DFT results

- Cu2HgSnSSe3 (Cm): r²SCAN mean interatomic distance between copper and its 4 nearest neighbouring atoms 2.393 Å
- CuAgCdSnSSe3 (P1, No. 1): r²SCAN mean interatomic distance between copper and its 4 nearest neighbouring atoms 2.382 Å